First-principles data

[PBE0-D3(BJ)/SMD//B3LYP-D4] aqueous oxidation of the Si-Si bond of Si(OH)3-SiH2BH3⁻ (a cluster model of boron-doped silicon) by H2O2, multistep oxidation in 1 M etchant with 3 extra explicit solvent waters (remark: this method missed its lab check; a lower path may exist): Gibbs energy barrier at 25 °C (largest rise from the reactants or any minimum reached first) = 108.9 kJ/mol, log10 of the Eyring rate per bond in s⁻¹ (25 °C, 1 mol/L of etchant) = -6.3
[PBE0-D3(BJ)/SMD//B3LYP-D4] the aqueous cleavage of the Sc-O bond of ScF2(H2O)-OSc(OH)2(H2O) (a cluster model of Sc2O3) by water, 3 further explicit waters, in pure water, hydrolysis (remark: this method missed its lab check; the metal has fewer neighbors than in many solids, so may react far more easily than its film; the metal may hold too few waters; ωB97M-V's barriers on metals are below measured ones; forms with a further bridge, which can be much lower, were left out): Gibbs energy barrier at 25 °C (largest rise from the reactants or any minimum reached first) = 46.3 kJ/mol, log10 of the Eyring rate per bond in s⁻¹ (25 °C, in pure water) = 4.7
[ωB97M-V/C-PCM//B3LYP-D4] Si-Si oxidation step for SiGe in aqueous H2O2 (cluster model: SiH(GeH3)(SiH3)-SiH3), multistep oxidation in 1 M etchant with 3 extra explicit solvent waters (remark: this method missed its lab check): Gibbs energy barrier at 25 °C (largest rise from the reactants or any minimum reached first) = 144.7 kJ/mol, log10 of the Eyring rate per bond in s⁻¹ (25 °C, 1 mol/L of etchant) = -12.6
[PBE0-D3(BJ)/SMD//B3LYP-D4] the aqueous cleavage of the Si-O bond of SiF3-OSi(OH)3 (a cluster model of SiO2) by HO2⁻ (keeping its O-O bond), 3 further explicit waters, etchant at 1 mol/L, associative path (remark: this method missed its lab check): Gibbs energy barrier at 25 °C (largest rise from the reactants or any minimum reached first, even off the path) = 59.3 kJ/mol, log10 of the Eyring rate per bond in s⁻¹ (25 °C, 1 mol/L of etchant) = 2.4
[PBE0-D3(BJ)/SMD//B3LYP-D4] aqueous reaction Si(NH2)F2-N(SiH3)2 + F⁻ (Si–N cleavage, SiN_x cluster model), associative pathway, 3 additional explicit waters, etchant concentration 1 mol/L (remark: this method missed its lab check; probably overstates the barrier, as another protonated group would leave first; ωB97M-V's Si-N barriers are far below those from measured etch rates): Gibbs energy barrier at 25 °C (largest rise from the reactants or any minimum reached first) = 64.9 kJ/mol, log10 of the Eyring rate per bond in s⁻¹ (25 °C, 1 mol/L of etchant) = 1.4
[ωB97M-V/C-PCM//B3LYP-D4] aqueous cleavage of the Si-O bond of SiF2-O in the ring SiF2O(SiH2O)4 (a cluster model of SiO2) by H3PO4, associative pathway, 3 additional explicit waters, etchant concentration 1 mol/L (remark: this method missed its lab check): Gibbs energy barrier at 25 °C (largest rise from the reactants or any minimum reached first) = 55.5 kJ/mol, log10 of the Eyring rate per bond in s⁻¹ (25 °C, 1 mol/L of etchant) = 3.1
[LC-ωPBE-D3(BJ)/SMD//B3LYP-D4] the aqueous cleavage of the Ge-Sn bond of GeF3-SnH3 (a cluster model of GeSn) by water, 3 further explicit waters, in pure water, an alternative to the lowest path found, associative path (remark: this method missed its lab check): Gibbs energy barrier at 25 °C (largest rise from the reactants or any minimum reached first) = 189.7 kJ/mol
[PBE0-D3(BJ)/SMD//B3LYP-D4] aqueous oxidation of the Si-Ge bond of SiH-Ge at a corner of a ten-atom cage cut from silicon and capped with H, as on a (111) face, with Si elsewhere (a cluster model of SiGe) by H2O2, multistep oxidation in 1 M etchant with 3 extra explicit solvent waters (remark: this method missed its lab check; ωB97M-V's barriers for Ge and SiGe are far above those from measured etch rates): Gibbs energy barrier at 25 °C (largest rise from the reactants or any minimum reached first) = 123.2 kJ/mol, log10 of the Eyring rate per bond in s⁻¹ (25 °C, 1 mol/L of etchant) = -8.8
[ωB97M-V/C-PCM//B3LYP-D4] the aqueous cleavage of the Ge-H bond of GeH(GeH3)2-H (a cluster model of germanium) by OH⁻, 2 further explicit waters, etchant at 1 mol/L, associative path (remark: this method missed its lab check; rough, as its top isn't a saddle; ωB97M-V's barriers for Ge and SiGe are far above those from measured etch rates): Gibbs energy barrier at 25 °C (largest rise from the reactants or any minimum reached first) = 111.9 kJ/mol, log10 of the Eyring rate per bond in s⁻¹ (25 °C, 1 mol/L of etchant) = -6.8
[DLPNO-CCSD(T)/CBS//B3LYP-D4 plus ωB97M-V/SMD solvation] oxidative attack of Cl2 on the Si–Si bond of SiH2(SiH3)–SiH3 (a cluster representing silicon) in water, oxidation in a single elementary step, 1 molar etchant, 3 more waters included explicitly (remark: this method missed its lab check): Gibbs energy barrier at 25 °C (largest rise from the reactants or any minimum reached first) = 103.2 kJ/mol, log10 of the Eyring rate per bond in s⁻¹ (25 °C, 1 mol/L of etchant) = -5.3
[ωB97M-V/C-PCM//B3LYP-D4] hydrolytic cleavage of the silicon–nitrogen bond of the SiBN model compound Si(OH)3-NHBH2 by H2O in an aqueous medium, microsolvated by 3 additional waters, in pure water, associative channel (remark: this method missed its lab check; ωB97M-V's Si-N barriers are far below those from measured etch rates): Gibbs energy barrier at 25 °C (largest rise from the reactants or any minimum reached first) = 118.1 kJ/mol, log10 of the Eyring rate per bond in s⁻¹ (25 °C, in pure water) = -7.9
[ωB97M-V/SMD//B3LYP-D4] the aqueous cleavage of the Si-N bond of SiF3-N(SiH3)2 (a cluster model of silicon nitride) by NH2OH (by its O), 3 further explicit waters, etchant at 1 mol/L, associative path (remark: this method missed its lab check; ωB97M-V's Si-N barriers are far below those from measured etch rates): Gibbs energy barrier at 25 °C (largest rise from the reactants or any minimum reached first) = 56.9 kJ/mol, log10 of the Eyring rate per bond in s⁻¹ (25 °C, 1 mol/L of etchant) = 2.8
[ωB97M-V/SMD//B3LYP-D4] HF-mediated Si–O bond breaking with H3O⁺ participation in the oxidized-SiGe model compound Si(OH)3-OGe(OH)3 in water, 3 additional explicit water molecules, 1 M preassociated etchant, alternative associative pathway, not the lowest path found (remark: this method missed its lab check): Gibbs energy barrier at 25 °C (largest rise from the reactants or any minimum reached first) = 58.4 kJ/mol
[PBE0-D3(BJ)/SMD//B3LYP-D4] the aqueous cleavage of the B-N bond of B(OH)2-NHB(NH2)2 (a cluster model of boron nitride) by HF with H3O⁺, 3 further explicit waters, etchant at 1 mol/L, its parts already together, an alternative to the lowest path found, associative path (remark: this method missed its lab check): Gibbs energy barrier at 25 °C (largest rise from the reactants or any minimum reached first) = 55.8 kJ/mol
[r²SCAN-D4/SMD//B3LYP-D4] Si-O bond breaking by H2O, with assistance from NH3, in the water-solvated Si(OH)3-OSi(OH)3 cluster model of SiO2, associative pathway, 3 additional explicit waters, etchant concentration 1 mol/L (remark: this method missed its lab check): Gibbs energy barrier at 25 °C (largest rise from the reactants or any minimum reached first) = 60.7 kJ/mol, log10 of the Eyring rate per bond in s⁻¹ (25 °C, 1 mol/L of etchant) = 2.2
[ωB97M-V/C-PCM//B3LYP-D4] aqueous Si-N acid hydrolysis of Si(OH)2F-NHSiH3 (SiN cluster model) with H3O⁺, associative pathway, 3 additional explicit waters, etchant concentration 1 mol/L (remark: this method missed its lab check; ωB97M-V's Si-N barriers are far below those from measured etch rates): Gibbs energy barrier at 25 °C (largest rise from the reactants or any minimum reached first) = 37.4 kJ/mol, log10 of the Eyring rate per bond in s⁻¹ (25 °C, 1 mol/L of etchant) = 6.2
[PBE0-D3(BJ)/SMD//B3LYP-D4] aqueous cleavage of the Si-O bond of Si(C(CH3)3)(OH)2-OSiH3 (a cluster model of a low-k film or a silane's monolayer) by OH⁻, associative pathway, 3 additional explicit waters, etchant concentration 1 mol/L (remark: this method missed its lab check): Gibbs energy barrier at 25 °C (largest rise from the reactants or any minimum reached first) = 81.7 kJ/mol, log10 of the Eyring rate per bond in s⁻¹ (25 °C, 1 mol/L of etchant) = -1.5
[LC-ωPBE-D3(BJ)/SMD//B3LYP-D4] hydrolytic cleavage of the germanium–silicon bond of the SiGe model compound GeH2(SiH3)-SiH3 by H2O in an aqueous medium, microsolvated by 3 additional waters, in pure water, direct adduct-free channel, not the lowest channel located (remark: this method missed its lab check; ωB97M-V's barriers for Ge and SiGe are far above those from measured etch rates): Gibbs energy barrier at 25 °C (largest rise from the reactants or any minimum reached first) = 200.2 kJ/mol
[ωB97M-V/SMD//B3LYP-D4] splitting of the silicon model compound SiH(SiH3)2-SiH3 at the Si-Si bond by HCl in water, 3 more waters included explicitly, 1 mol dm⁻³ etchant with its components already associated, proceeds directly with no adduct (remark: this method missed its lab check): Gibbs energy barrier at 25 °C (largest rise from the reactants or any minimum reached first) = 138.6 kJ/mol, log10 of the Eyring rate per bond in s⁻¹ (25 °C, 1 mol/L of preassociated etchant) = -11.5
[PBE0-D3(BJ)/SMD//B3LYP-D4] aqueous cleavage of the Si-Si bond of Si(OSiH3)(SiH3)2-SiH3 (a cluster model of silicon under its native oxide) by HF, associative pathway, 3 additional explicit waters, etchant concentration 1 mol/L (remark: this method missed its lab check): Gibbs energy barrier at 25 °C (largest rise from the reactants or any minimum reached first) = 102.9 kJ/mol, log10 of the Eyring rate per bond in s⁻¹ (25 °C, 1 mol/L of etchant) = -5.2
[ωB97M-V/SMD//B3LYP-D4] B-O bond-breaking step in the acid hydrolysis of borosilicate glass by aqueous H3O⁺ (cluster model B(OH)F-OSi(OH)3), associative pathway, 3 additional explicit waters, etchant concentration 1 mol/L (remark: this method missed its lab check; probably too high, as the hydronium must stay beside the bond): Gibbs energy barrier at 25 °C (largest rise from the reactants or any minimum reached first) = 58.6 kJ/mol, log10 of the Eyring rate per bond in s⁻¹ (25 °C, 1 mol/L of etchant) = 2.5, log10 of the second-order Eyring rate constant per bond in L mol⁻¹ s⁻¹ (25 °C, dilute limit) = 2.5
[ωB97M-V/C-PCM//B3LYP-D4] F⁻-mediated splitting of GeH2(OH)-SnH3 (GeSn model cluster) at its Ge–Sn bond under aqueous conditions, with 3 extra water molecules treated explicitly, 1 mol L⁻¹ etchant, direct pathway involving no adduct (remark: this method missed its lab check): Gibbs energy barrier at 25 °C (largest rise from the reactants or any minimum reached first) = 111.8 kJ/mol, log10 of the Eyring rate per bond in s⁻¹ (25 °C, 1 mol/L of etchant) = -6.8
[ωB97M-V/SMD//B3LYP-D4] the aqueous cleavage of the Si-N bond of Si(NH2)3-N(SiH3)2 (a cluster model of silicon nitride) by HF, 3 further explicit waters, etchant at 1 mol/L, associative path (remark: this method missed its lab check; probably overstates the barrier, as another protonated group would leave first; ωB97M-V's Si-N barriers are far below those from measured etch rates): Gibbs energy barrier at 25 °C (largest rise from the reactants or any minimum reached first, even off the path) = 74.5 kJ/mol, log10 of the Eyring rate per bond in s⁻¹ (25 °C, 1 mol/L of etchant) = -0.3
[PBE0-D3(BJ)/SMD//B3LYP-D4] Si–O bond cleavage in Si(OSiH3)2F-OSiH3 (a cluster model of SiO2) by H2O2 in aqueous solution with the reagent's O–O bond left intact, 3 extra explicit H2O, [etchant] = 1 M, associative alternative to the lowest pathway found (remark: this method missed its lab check): Gibbs energy barrier at 25 °C (largest rise from the reactants or any minimum reached first) = 90.4 kJ/mol
[ωB97M-V/SMD//B3LYP-D4] Si–C bond cleavage in the SiC or SiCO cluster model Si(CH2SiH3)2F-CH2SiH3 by HF2⁻ in aqueous solution, with 3 extra water molecules treated explicitly, 1 mol L⁻¹ etchant, direct pathway involving no adduct (remark: this method missed its lab check; B3LYP-D4 and ωB97M-V disagree, so the saddle may be misplaced): Gibbs energy barrier at 25 °C (largest rise from the reactants or any minimum reached first) = 153.7 kJ/mol, log10 of the Eyring rate per bond in s⁻¹ (25 °C, 1 mol/L of etchant) = -14.1, log10 of the second-order Eyring rate constant per bond in L mol⁻¹ s⁻¹ (25 °C, dilute limit) = -14.1
[r²SCAN-D4/SMD//B3LYP-D4] Si-N bond breaking in silicon nitride (modeled by the cluster Si(NH2)3-N(SiH3)2) by an aqueous etchant of HF plus HCl, microsolvated by 3 additional H2O, c(preassociated etchant) = 1 mol/L, associative path (remark: this method missed its lab check; probably overstates the barrier, as another protonated group would leave first; ωB97M-V's Si-N barriers are far below those from measured etch rates): Gibbs energy barrier at 25 °C (largest rise from the reactants or any minimum reached first) = 75.6 kJ/mol, log10 of the Eyring rate per bond in s⁻¹ (25 °C, 1 mol/L of preassociated etchant) = -0.4
[PBE0-D3(BJ)/SMD//B3LYP-D4] the aqueous cleavage of the Si-N bond of Si(NH2)2(OH)-NHSiH3 (a cluster model of silicon nitride) by water (helped by ethylenediamine), 3 further explicit waters, etchant at 1 mol/L, associative path (remark: this method missed its lab check; ωB97M-V's Si-N barriers are far below those from measured etch rates): Gibbs energy barrier at 25 °C (largest rise from the reactants or any minimum reached first) = 54.7 kJ/mol, log10 of the Eyring rate per bond in s⁻¹ (25 °C, 1 mol/L of etchant) = 3.2
[ωB97M-V/C-PCM//B3LYP-D4] the aqueous cleavage of the Ta-N bond of TaO(OH)2-NHTaO(OH)2 (a cluster model of the oxidised surface of a nitride of Ta) by water, 3 further explicit waters, in pure water, hydrolysis (remark: this method missed its lab check; the metal has fewer neighbors than in many solids, so may react far more easily than its film; the metal may hold too few waters; ωB97M-V's barriers on metals are below measured ones; forms with a further bridge, which can be much lower, were left out): Gibbs energy barrier at 25 °C (largest rise from the reactants or any minimum reached first) = 51.0 kJ/mol, log10 of the Eyring rate per bond in s⁻¹ (25 °C, in pure water) = 3.9
[r²SCAN-D4/SMD//B3LYP-D4] the aqueous cleavage of the Si-O bond of Si(OSiH3)2F-OSiH3 (a cluster model of SiO2) by NH2O⁻, 3 further explicit waters, etchant at 1 mol/L, an alternative to the lowest path found, associative path (remark: this method missed its lab check): Gibbs energy barrier at 25 °C (largest rise from the reactants or any minimum reached first) = 51.2 kJ/mol
[PBE0-D3(BJ)/SMD//B3LYP-D4] aqueous cleavage of the Ge-O bond of GeH(GeH3)2-OH (a cluster model of germanium) by F⁻, 3 extra explicit H2O, [etchant] = 1 M, associative alternative to the lowest pathway found (remark: this method missed its lab check; rough, as a constrained structure stands in for a saddle): Gibbs energy barrier at 25 °C (largest rise from the reactants or any minimum reached first) = 86.1 kJ/mol
[LC-ωPBE-D3(BJ)/SMD//B3LYP-D4] the aqueous cleavage of the Ge-O bond of Ge(GeH3)3-OH (a cluster model of germanium) by H3PO4, 3 further explicit waters, etchant at 1 mol/L, associative path (remark: this method missed its lab check; rough, as its top isn't a saddle): Gibbs energy barrier at 25 °C (largest rise from the reactants or any minimum reached first) = 47.8 kJ/mol, log10 of the Eyring rate per bond in s⁻¹ (25 °C, 1 mol/L of etchant) = 4.4
[LC-ωPBE-D3(BJ)/SMD//B3LYP-D4] acid hydrolysis of the Y–O bond in the Y2O3 cluster model Y(OH)F(H2O)-OY(OH)2(H2O) by aqueous H3O⁺, 3 more waters included explicitly, 1 mol dm⁻³ etchant, proceeds by hydrolysis (remark: this method missed its lab check; the metal has fewer neighbors than in many solids, so may react far more easily than its film; the metal may hold too few waters; ωB97M-V's barriers on metals are below measured ones; forms with a further bridge, which can be much lower, were left out): Gibbs energy barrier at 25 °C (largest rise from the reactants or any minimum reached first) = 45.8 kJ/mol, log10 of the Eyring rate per bond in s⁻¹ (25 °C, 1 mol/L of etchant) = 4.8